Relaxed structures from a DFT study of interstitial C near the interface of SiO2 on 4H-SiC(1-100)

They can include metastable forms and reference structures, such as a clean host or a free molecule. Learned potentials proposed many of the starting structures, and made any amorphous part.

A periodic cell (C81H4O69Si112, charge -1, net moment 1 μB), relaxed in r2SCAN:
266
Lattice="12.3112 0 0 0 10.0772 0 -0.1149 0.7693 25.09" pbc="T T T"
Si 7.6 5.133 0.051
Si 10.923 5.096 0.056
Si 4.544 5.235 0.15
C 4.627 7.156 0.146
C 7.77 7.026 0.16
C 1.512 7.155 0.241
H 3.058 10.007 0.173
C 9.271 4.323 0.278
Si 1.5 5.262 0.326
C 10.762 6.962 0.351
Si 9.227 2.648 1.025
C 6.065 4.529 1.001
Si 12.304 2.627 1.145
Si 6.117 2.67 1.099
Si 3.047 2.758 1.121
Si 3.083 7.738 1.122
Si 6.197 7.73 1.05
C -0.005 4.507 1.168
C 3.051 4.651 1.183
Si 9.223 7.618 1.235
Si 12.285 7.729 1.168
C 9.213 9.544 1.185
C 3.063 9.606 1.196
C 6.188 9.624 1.155
C 12.249 9.613 1.19
C 8.824 4.897 1.54
Si 1.515 0.173 2.035
Si 4.617 0.181 2.015
C 1.542 2.065 2.023
C 4.576 2.076 1.995
C 7.686 2.103 2.013
C 10.738 2.09 2.038
Si 7.697 0.175 2.065
Si 10.726 0.168 2.077
Si 6.18 5.196 2.839
Si 3.072 5.234 2.942
Si 12.275 5.194 2.942
C 3.075 7.124 2.917
C 6.18 7.103 2.857
C 12.293 7.096 2.942
C 9.235 7.158 3.059
Si 9.203 5.282 3.163
Si 1.529 2.703 3.806
Si 4.596 2.708 3.783
Si 7.687 2.717 3.802
Si 10.746 2.711 3.816
C 1.524 4.593 3.835
C 4.619 4.596 3.796
Si 1.529 7.736 3.815
Si 4.63 7.735 3.777
Si 7.675 7.756 3.838
C 1.518 9.625 3.822
C 4.615 9.627 3.805
C 7.679 9.643 3.848
C 7.633 4.59 3.917
C 10.779 4.592 3.903
Si 10.778 7.761 3.867
C 10.764 9.643 3.859
Si -0.009 0.195 4.718
Si 3.067 0.178 4.69
Si 6.138 0.195 4.702
Si 9.22 0.191 4.729
C -0.015 2.087 4.705
C 3.063 2.076 4.694
C 6.136 2.082 4.681
C 9.219 2.084 4.718
Si 1.52 5.222 5.613
Si 4.607 5.221 5.577
Si 7.646 5.227 5.648
Si 10.775 5.229 5.649
C 1.525 7.118 5.61
C 4.614 7.12 5.578
C 7.673 7.125 5.622
C 10.771 7.124 5.641
Si -0.02 2.71 6.482
Si 3.058 2.705 6.464
Si 6.137 2.706 6.453
Si 9.222 2.715 6.49
C -0.012 4.598 6.536
C 3.067 4.595 6.497
C 6.113 4.591 6.51
C 9.22 4.604 6.517
Si -0.01 7.748 6.514
Si 3.073 7.739 6.479
Si 6.141 7.75 6.485
Si 9.221 7.749 6.502
C -0.013 9.636 6.503
C 3.061 9.629 6.481
C 6.142 9.638 6.485
C 9.226 9.638 6.508
C 4.601 2.079 7.332
C 1.512 2.081 7.363
C 7.676 2.086 7.359
C 10.764 2.094 7.402
Si 1.523 10.265 7.375
Si 4.601 10.262 7.354
Si 7.683 10.269 7.371
Si 10.764 10.272 7.395
Si -0.029 5.23 8.303
Si 3.066 5.224 8.285
Si 6.122 5.228 8.259
Si 9.22 5.234 8.284
C -0.022 7.124 8.306
C 3.072 7.12 8.277
C 6.15 7.121 8.262
C 9.222 7.128 8.286
Si 1.5 2.701 9.131
Si 4.603 2.708 9.084
Si 7.673 2.713 9.126
C 7.663 4.601 9.12
C 4.606 9.62 9.129
Si 10.762 2.719 9.19
C 1.507 4.591 9.17
C 4.612 4.596 9.191
C 10.741 4.611 9.233
Si 1.527 7.747 9.163
Si 4.629 7.736 9.151
Si 7.684 7.754 9.16
Si 10.743 7.754 9.193
C 1.514 9.634 9.162
C 7.689 9.639 9.152
C 10.766 9.644 9.181
C 3.064 2.051 9.924
C 6.119 2.075 9.97
C 9.206 2.086 10.031
Si 3.071 10.232 10.013
Si 6.138 10.269 9.999
Si 9.225 10.28 10.05
C -0.003 2.103 10.116
Si -0.013 10.276 10.085
Si 1.496 5.24 10.931
Si 7.654 5.241 10.862
C 1.529 7.131 10.947
C 4.67 7.118 10.943
C 7.688 7.139 10.95
Si 4.652 5.224 10.997
Si 10.727 5.263 11.034
C 10.721 7.156 11.008
Si 3.045 2.705 11.62
Si 6.075 2.682 11.722
Si 9.217 2.693 11.803
C 3.041 4.592 11.766
C 9.128 4.57 11.796
Si 3.118 7.702 11.788
Si -0.021 7.768 11.821
Si 6.18 7.806 11.838
C 3.082 9.574 11.802
C 6.145 9.681 11.771
C 9.228 9.7 11.844
Si -0.006 2.76 11.931
C 6.213 4.555 11.877
C -0.035 4.655 11.942
Si 9.184 7.822 11.884
C -0.013 9.632 11.884
C 4.524 2.095 12.604
C 7.611 2.121 12.643
C 1.619 2.055 12.654
C 10.743 2.094 12.722
Si 1.572 10.229 12.684
Si 4.599 10.281 12.661
Si 7.656 10.333 12.679
Si 10.768 10.298 12.79
O 8.701 4.946 13.172
O 3.288 6.931 13.246
O -0.062 7.11 13.327
Si 7.156 4.45 13.541
Si 2.994 5.34 13.468
O 6.385 7.496 13.469
O 8.979 7.567 13.519
Si 0.087 5.511 13.626
H 10.676 2.482 13.749
O 7.313 2.836 13.9
O 2.127 2.522 13.959
Si 3.77 2.778 14.136
H 4.631 9.825 14.067
O 1.567 5.253 14.216
O 1.71 9.723 14.216
O 7.615 9.724 14.197
O 4.007 4.406 14.345
Si 7.657 8.093 14.341
O 10.823 9.834 14.363
O 11.379 5.087 14.804
O 6.645 5.12 14.888
O 4.199 2.085 15.507
O 2.784 7.761 15.735
Si 1.748 9.014 15.66
O 7.641 7.811 15.933
Si 11.178 9.419 15.892
O 0.227 8.529 15.967
Si 11.307 4.692 16.371
Si 6.089 5.178 16.402
O 10.984 3.107 16.47
O 5.054 6.429 16.463
O 9.945 8.677 16.59
O 2.263 10.128 16.73
O 11.496 0.627 16.799
Si 3.962 7.543 16.841
Si 4.173 2.854 16.934
O 5.459 3.805 16.983
O 2.923 3.869 17.095
O 0.418 4.941 17.146
O 10.089 5.477 17.066
O 4.594 9.043 17.12
Si 8.496 8.367 17.236
O 7.387 5.298 17.307
Si 11.665 2.042 17.483
O 0.906 2.433 17.717
Si 3.548 10.169 17.729
Si 1.502 3.936 17.845
O 7.766 9.666 17.927
O 4.139 1.589 17.954
Si 8.783 5.559 18.025
O 3.197 7.115 18.208
O 8.674 7.17 18.348
O 11 2.139 18.942
O 8.906 4.387 19.152
O 3.094 9.611 19.181
O 1.775 4.335 19.382
Si 7.992 10.237 19.469
Si 3.271 8.032 19.55
O 9.56 9.807 19.608
O 7.866 1.819 19.735
O 4.766 7.829 20.101
Si 8.52 3.275 20.31
O 11.659 8.158 20.351
O 6.956 9.375 20.419
Si 11.229 2.158 20.55
O 2.037 7.6 20.468
Si 10.622 9.364 20.747
Si 1.169 4.33 20.885
O 0.157 3.076 21.017
Si 6.08 8.099 21.003
O 9.854 2.8 21.105
O 0.354 5.729 21.07
O 6.933 6.721 21.055
Si 0.568 7.339 21.086
O 11.478 10.714 21.061
O 7.691 4.196 21.384
O 2.405 4.115 21.939
O 9.605 8.921 21.906
Si 7.65 5.681 22.103
O 9.123 6.383 22.387
O 5.485 8.318 22.481
O 0.589 7.894 22.588
Si 9.291 7.865 23.064
O 2.946 8.895 23.093
Si 2.736 4.478 23.488
O 6.933 5.623 23.545
Si 4.486 8.879 23.602
O 4.069 5.401 23.725
Si 1.423 8.76 23.652
O 0.82 10.287 23.694
O 4.954 10.45 23.736
O 7.63 0.773 23.825
H 11.315 5.727 23.77
O 1.462 5.393 23.912
O 7.939 8.299 23.877
O 10.534 10.796 23.864
O 10.56 8.136 24.038
Si 6.181 1.06 24.541
Si 9.079 0.988 24.566
Si 11.995 0.991 24.557
O 2.865 3.231 24.561
O 9.105 2.58 24.729
O 5.98 2.673 24.719
O -0.103 2.617 24.751

A periodic cell (C81H4O69Si112), relaxed in r2SCAN:
266
Lattice="12.3112 0 0 0 10.0772 0 -0.1149 0.7693 25.09" pbc="T T T"
C 9.519 5.003 0.064
Si 7.615 5.199 0.106
C 4.622 7.187 0.143
Si 4.568 5.262 0.157
C 7.731 7.093 0.23
C 1.528 7.187 0.234
H 3.065 10.033 0.177
Si 1.6 5.293 0.321
C 10.766 7.065 0.306
C 6.065 4.574 1.027
Si 0.018 2.656 1.149
Si 6.109 2.705 1.134
Si 3.062 2.776 1.126
C 0.078 4.537 1.13
Si 3.09 7.767 1.128
Si 6.161 7.776 1.068
C 3.095 4.669 1.192
Si 9.218 7.729 1.199
Si 0.009 7.775 1.166
C 3.068 9.633 1.201
C 9.218 9.64 1.181
C 12.257 9.647 1.183
C 6.179 9.656 1.166
Si 9.194 2.662 1.292
C 8.959 4.499 1.27
Si 1.524 0.197 2.042
Si 4.614 0.207 2.03
C 1.552 2.087 2.03
C 4.574 2.099 2.015
Si 7.678 0.172 2.097
Si 10.747 0.18 2.096
C 7.635 2.067 2.093
C 10.782 2.084 2.078
Si 6.129 5.207 2.853
Si 12.288 5.205 2.913
C 3.072 7.135 2.915
C 6.157 7.111 2.86
C 9.223 7.088 2.949
C 12.295 7.103 2.917
Si 3.073 5.246 2.95
Si 9.178 5.196 2.976
Si 1.529 2.707 3.816
Si 4.587 2.708 3.805
Si 7.659 2.696 3.848
Si 10.765 2.702 3.845
C 1.519 4.597 3.825
C 4.606 4.596 3.811
C 7.643 4.581 3.832
C 10.754 4.589 3.822
Si 1.528 7.743 3.815
Si 4.617 7.746 3.79
Si 7.672 7.722 3.814
Si 10.762 7.726 3.832
C 1.515 9.631 3.819
C 4.61 9.635 3.81
C 7.684 9.611 3.853
C 10.753 9.616 3.853
Si -0.015 0.18 4.724
Si 3.062 0.181 4.701
Si 6.137 0.178 4.715
Si 9.218 0.175 4.737
C -0.011 2.077 4.716
C 3.057 2.078 4.703
C 6.122 2.071 4.706
C 9.218 2.073 4.722
Si 1.514 5.221 5.609
Si 4.601 5.222 5.587
Si 7.661 5.217 5.604
Si 10.756 5.221 5.604
C 1.519 7.117 5.6
C 4.607 7.119 5.578
C 7.677 7.11 5.594
C 10.759 7.112 5.607
Si -0.022 2.702 6.491
Si 3.052 2.701 6.476
Si 6.131 2.698 6.471
Si 9.22 2.701 6.498
C -0.029 4.592 6.504
C 3.059 4.592 6.494
C 6.125 4.585 6.481
C 9.217 4.59 6.487
Si -0.02 7.739 6.503
Si 3.066 7.737 6.483
Si 6.142 7.739 6.479
Si 9.217 7.738 6.492
C -0.02 9.626 6.5
C 3.055 9.626 6.481
C 6.141 9.626 6.487
C 9.223 9.626 6.507
C 4.595 2.073 7.336
C 1.507 2.075 7.366
C 7.674 2.075 7.361
C 10.761 2.084 7.402
Si 1.516 10.258 7.38
Si 4.597 10.255 7.36
Si 7.681 10.258 7.377
Si 10.76 10.262 7.4
Si 6.127 5.22 8.245
C 6.151 7.112 8.25
Si 3.059 5.218 8.284
Si 9.217 5.224 8.269
Si 12.271 5.222 8.288
C -0.03 7.115 8.29
C 3.066 7.113 8.271
C 9.219 7.117 8.271
Si 1.495 2.694 9.136
Si 4.599 2.7 9.089
Si 7.671 2.703 9.131
C 7.663 4.591 9.106
Si 4.627 7.728 9.147
C 4.602 9.611 9.127
Si 10.759 2.71 9.194
C 1.497 4.584 9.157
C 4.612 4.589 9.175
C 10.735 4.601 9.218
Si 1.52 7.739 9.159
Si 7.682 7.744 9.156
Si 10.738 7.745 9.188
C 1.508 9.626 9.16
C 7.687 9.629 9.15
C 10.763 9.634 9.179
C 3.059 2.043 9.924
C 6.116 2.067 9.968
C 9.203 2.076 10.031
Si 3.067 10.223 10.015
Si 6.135 10.259 10.001
C -0.009 2.094 10.116
Si -0.018 10.267 10.089
Si 9.223 10.27 10.053
Si 1.489 5.231 10.926
Si 7.652 5.231 10.854
C 1.523 7.122 10.939
C 4.668 7.109 10.934
C 7.686 7.13 10.941
Si 4.651 5.216 10.99
Si 10.723 5.254 11.027
C 10.717 7.147 10.998
Si 3.041 2.696 11.622
Si 6.071 2.672 11.723
Si 9.214 2.683 11.805
C 3.038 4.584 11.755
C 9.125 4.559 11.786
Si 3.114 7.694 11.782
Si -0.026 7.76 11.818
Si 6.177 7.797 11.835
C 3.079 9.565 11.799
C 6.142 9.671 11.769
C 9.225 9.69 11.844
Si -0.011 2.751 11.934
C 6.21 4.546 11.866
C -0.041 4.646 11.936
Si 9.18 7.813 11.881
C -0.017 9.622 11.885
C 4.519 2.086 12.603
C 7.608 2.112 12.641
C 1.615 2.046 12.654
C 10.739 2.084 12.724
Si 1.569 10.219 12.687
Si 4.595 10.272 12.661
Si 7.652 10.324 12.681
Si 10.765 10.288 12.797
O 8.698 4.94 13.159
O 3.285 6.922 13.237
O 12.24 7.1 13.321
Si 7.154 4.445 13.534
Si 2.991 5.331 13.462
O 6.385 7.486 13.463
O 8.977 7.556 13.513
Si 0.081 5.502 13.625
H 10.672 2.473 13.75
O 7.309 2.831 13.895
O 2.123 2.515 13.957
Si 3.766 2.769 14.138
H 4.628 9.812 14.066
O 1.563 5.244 14.205
O 1.712 9.711 14.216
O 7.612 9.712 14.195
O 4.004 4.398 14.337
Si 7.656 8.081 14.34
O 10.822 9.824 14.368
O 11.378 5.077 14.807
O 6.639 5.119 14.875
O 4.192 2.076 15.507
O 2.79 7.747 15.732
Si 1.751 8.999 15.661
O 7.643 7.798 15.931
Si 11.181 9.407 15.898
O 0.23 8.517 15.967
Si 11.319 4.682 16.376
Si 6.097 5.164 16.395
O 10.998 3.097 16.478
O 5.062 6.413 16.469
O 9.947 8.667 16.599
O 2.27 10.111 16.733
O 11.504 0.614 16.808
Si 3.968 7.528 16.837
Si 4.184 2.841 16.936
O 5.474 3.787 16.973
O 2.942 3.864 17.112
O 0.435 4.932 17.142
O 10.109 5.465 17.087
O 4.603 9.026 17.118
Si 8.496 8.35 17.237
O 7.407 5.274 17.285
Si 11.683 2.03 17.487
O 0.922 2.424 17.722
Si 3.56 10.156 17.726
Si 1.514 3.929 17.848
O 7.762 9.647 17.933
O 4.154 1.574 17.952
Si 8.789 5.542 18.024
O 3.2 7.102 18.206
O 8.665 7.152 18.351
O 11.025 2.128 18.952
O 8.895 4.371 19.159
O 3.115 9.6 19.184
O 1.772 4.336 19.39
Si 3.269 8.02 19.544
Si 7.99 10.212 19.474
O 9.56 9.788 19.611
O 7.87 1.794 19.76
O 4.753 7.792 20.126
Si 8.534 3.253 20.314
O 11.623 8.131 20.4
O 6.962 9.329 20.425
O 2.021 7.604 20.455
Si 11.251 2.148 20.557
Si 10.604 9.362 20.768
Si 1.189 4.32 20.896
O 0.178 3.063 21.045
Si 6.067 8.073 21.017
O 9.873 2.791 21.111
O 0.375 5.72 21.117
O 6.883 6.673 21.141
Si 0.568 7.334 21.094
O 11.48 10.702 21.077
O 7.727 4.174 21.416
O 2.442 4.107 21.942
O 9.562 8.979 21.937
Si 7.695 5.654 22.127
O 9.139 6.434 22.334
O 5.483 8.333 22.495
O 0.614 7.914 22.592
Si 9.251 7.893 23.071
O 2.956 8.973 23.099
Si 2.808 4.479 23.476
O 7.087 5.514 23.635
H 11.672 6.003 23.62
Si 1.435 8.803 23.64
Si 4.496 8.924 23.602
O 4.152 5.388 23.736
O 0.79 10.314 23.685
O 4.994 10.487 23.733
O 7.668 0.926 23.865
O 10.512 0.91 23.887
O 1.571 5.44 23.905
O 7.901 8.285 23.92
O 10.545 8.23 24.022
Si 6.188 1.117 24.56
Si 12.003 1.053 24.555
Si 9.088 1.22 24.611
O 2.895 3.243 24.57
O -0.064 2.672 24.755
O 5.97 2.724 24.752
O 9.095 2.845 24.858
Si 11.138 6.014 24.973

A periodic cell (C81H4O69Si112), relaxed in r2SCAN:
266
Lattice="12.3112 0 0 0 10.0772 0 -0.1149 0.7693 25.09" pbc="T T T"
Si 7.532 5.156 0.001
Si 10.91 5.09 0.119
Si 4.521 5.244 0.146
C 4.625 7.162 0.141
C 7.769 7.043 0.151
C 1.511 7.156 0.235
H 3.057 10.009 0.169
Si 1.499 5.267 0.324
C 10.758 6.967 0.347
C 9.19 4.361 0.405
C 6.051 4.534 0.995
Si 6.187 7.741 1.047
Si 9.236 2.597 1.079
Si 6.107 2.673 1.098
Si 3.046 2.759 1.117
Si 3.081 7.741 1.12
Si 0.006 2.621 1.15
C 12.304 4.505 1.181
C 3.042 4.652 1.186
Si 9.223 7.672 1.209
Si 12.292 7.73 1.166
C 3.063 9.609 1.192
C 6.188 9.633 1.15
C 9.213 9.58 1.174
C 12.25 9.613 1.187
C 8.746 4.993 1.56
Si 1.519 0.171 2.037
Si 4.614 0.183 2.016
C 1.545 2.064 2.027
C 4.575 2.078 1.994
C 7.684 2.103 2.024
Si 7.69 0.174 2.07
Si 10.736 0.162 2.083
C 10.75 2.086 2.052
Si 6.165 5.2 2.835
C 6.179 7.103 2.849
Si 3.071 5.235 2.945
C -0.012 7.094 2.939
C 3.076 7.124 2.913
Si 12.288 5.195 2.955
C 9.241 7.16 3.022
Si 9.214 5.297 3.217
Si 1.533 2.7 3.812
Si 4.596 2.705 3.787
Si 7.683 2.698 3.82
Si 10.753 2.701 3.837
C 1.528 4.59 3.839
C 4.62 4.594 3.794
Si 1.536 7.735 3.819
Si 4.627 7.735 3.779
Si 7.669 7.751 3.831
C 1.52 9.624 3.82
C 4.616 9.626 3.801
C 7.684 9.636 3.844
C 7.633 4.576 3.898
C 10.783 4.586 3.901
Si 10.791 7.757 3.865
C 10.764 9.636 3.857
Si -0.004 0.188 4.725
Si 3.07 0.175 4.695
Si 6.138 0.187 4.706
Si 9.222 0.183 4.737
C -0.01 2.082 4.709
C 3.066 2.074 4.695
C 6.135 2.076 4.682
C 9.221 2.077 4.721
Si 1.526 5.22 5.62
Si 4.609 5.219 5.579
C 1.528 7.115 5.608
C 4.616 7.117 5.574
C 7.679 7.117 5.608
C 10.772 7.118 5.632
Si 7.65 5.221 5.65
Si 10.781 5.225 5.661
Si -0.015 2.704 6.491
Si 3.061 2.701 6.47
Si 6.139 2.699 6.461
Si 9.225 2.707 6.5
C -0.008 4.592 6.535
C 3.071 4.591 6.496
C 6.118 4.586 6.501
C 9.222 4.598 6.513
Si -0.006 7.744 6.517
Si 3.076 7.737 6.483
Si 6.144 7.745 6.484
Si 9.223 7.744 6.504
C -0.011 9.632 6.502
C 3.064 9.626 6.479
C 6.146 9.632 6.482
C 9.228 9.632 6.507
C 4.604 2.074 7.331
C 1.516 2.077 7.363
C 7.679 2.08 7.36
C 10.767 2.089 7.403
Si 1.526 10.261 7.379
Si 4.603 10.257 7.358
Si 7.685 10.263 7.376
Si 10.767 10.267 7.4
Si -0.026 5.226 8.309
Si 3.069 5.221 8.289
Si 6.127 5.223 8.26
Si 9.222 5.23 8.289
C -0.02 7.12 8.302
C 3.075 7.116 8.274
C 6.155 7.117 8.256
C 9.225 7.123 8.281
Si 1.504 2.698 9.136
Si 4.607 2.704 9.088
Si 7.676 2.709 9.132
C 7.666 4.596 9.117
C 4.609 9.616 9.128
Si 10.766 2.715 9.196
C 1.51 4.587 9.168
C 4.616 4.592 9.186
C 10.743 4.607 9.231
Si 1.531 7.744 9.165
Si 4.633 7.732 9.152
Si 7.687 7.75 9.162
Si 10.745 7.75 9.195
C 1.517 9.63 9.161
C 7.692 9.635 9.15
C 10.769 9.639 9.18
C 3.067 2.047 9.924
C 6.122 2.071 9.97
C 9.209 2.082 10.031
Si 3.075 10.228 10.016
Si 6.14 10.265 10.002
C 0 2.099 10.115
Si -0.01 10.272 10.088
Si 9.228 10.276 10.053
Si 1.5 5.236 10.934
Si 7.657 5.237 10.864
C 1.532 7.128 10.944
C 4.673 7.114 10.939
C 7.691 7.136 10.947
Si 4.656 5.22 10.999
Si 10.731 5.26 11.037
C 10.724 7.153 11.005
Si 3.049 2.701 11.623
Si 6.078 2.678 11.725
Si 9.22 2.689 11.806
C 3.045 4.589 11.764
C 9.131 4.566 11.795
Si 3.122 7.699 11.788
Si -0.017 7.766 11.82
Si 6.183 7.803 11.838
C 3.086 9.57 11.801
C 6.148 9.676 11.77
C 9.23 9.696 11.842
Si -0.003 2.757 11.935
C 6.216 4.551 11.874
C -0.031 4.652 11.94
Si 9.186 7.819 11.884
C -0.01 9.629 11.882
C 4.527 2.091 12.605
C 7.614 2.118 12.643
C 1.622 2.052 12.655
C 10.747 2.09 12.723
Si 1.575 10.226 12.686
Si 4.602 10.277 12.663
Si 7.659 10.33 12.681
Si 10.771 10.295 12.792
O 8.703 4.943 13.169
O 3.293 6.927 13.244
O -0.058 7.109 13.324
Si 7.159 4.448 13.543
Si 2.998 5.336 13.47
O 6.388 7.491 13.466
O 8.981 7.562 13.516
Si 0.09 5.509 13.626
H 10.679 2.477 13.749
O 7.315 2.833 13.899
O 2.131 2.518 13.959
Si 3.775 2.774 14.14
H 4.635 9.818 14.067
O 1.57 5.249 14.213
O 1.712 9.716 14.213
O 7.617 9.718 14.195
O 4.012 4.402 14.343
Si 7.659 8.088 14.341
O 10.825 9.829 14.361
O 11.377 5.086 14.798
O 6.645 5.119 14.886
O 4.205 2.082 15.509
O 2.786 7.758 15.735
Si 1.749 9.011 15.661
O 7.641 7.807 15.932
Si 11.18 9.418 15.892
O 0.228 8.528 15.968
Si 11.308 4.696 16.366
Si 6.091 5.176 16.402
O 10.983 3.111 16.468
O 5.058 6.428 16.463
O 9.945 8.68 16.591
O 2.264 10.129 16.726
O 11.496 0.628 16.797
Si 3.965 7.541 16.839
Si 4.177 2.852 16.936
O 5.462 3.804 16.986
O 2.926 3.866 17.091
O 0.422 4.943 17.136
O 10.095 5.485 17.064
O 4.595 9.041 17.123
Si 8.496 8.368 17.232
O 7.393 5.296 17.304
Si 11.664 2.045 17.478
O 0.902 2.436 17.721
Si 3.548 10.17 17.727
Si 1.503 3.938 17.836
O 7.762 9.668 17.921
O 4.141 1.588 17.956
Si 8.788 5.565 18.017
O 3.202 7.11 18.209
O 8.673 7.174 18.348
O 10.992 2.141 18.936
O 8.913 4.398 19.152
O 3.089 9.611 19.179
O 1.772 4.344 19.375
Si 3.269 8.034 19.544
Si 7.989 10.247 19.455
O 9.557 9.814 19.604
O 7.865 1.827 19.725
O 4.762 7.836 20.11
Si 8.523 3.278 20.295
O 11.661 8.163 20.346
O 6.956 9.391 20.419
Si 11.226 2.163 20.541
O 2.041 7.598 20.47
Si 10.626 9.373 20.731
Si 1.161 4.335 20.871
O 0.151 3.081 21.015
O 6.946 6.741 21.042
Si 6.081 8.115 20.992
O 9.849 2.801 21.105
O 0.344 5.732 21.07
Si 0.569 7.34 21.074
O 11.478 10.721 21.06
O 7.693 4.202 21.377
O 2.393 4.122 21.936
O 9.617 8.928 21.903
Si 7.65 5.688 22.072
O 9.117 6.382 22.413
O 5.502 8.32 22.485
O 0.589 7.888 22.584
Si 9.302 7.874 23.053
O 2.948 8.902 23.09
Si 2.715 4.479 23.48
O 6.915 5.631 23.516
Si 1.423 8.76 23.639
Si 4.489 8.884 23.59
O 4.042 5.414 23.726
O 0.816 10.286 23.69
O 4.958 10.456 23.732
O 7.637 0.816 23.823
H 11.136 5.619 23.8
O 10.529 0.747 23.864
O 1.431 5.381 23.92
O 7.959 8.323 23.883
O 10.581 8.114 24.029
Si 6.178 1.073 24.534
Si 9.082 1.039 24.553
Si 12 0.996 24.552
O 2.86 3.235 24.559
O 9.117 2.648 24.727
O 5.981 2.685 24.718
O -0.104 2.622 24.757
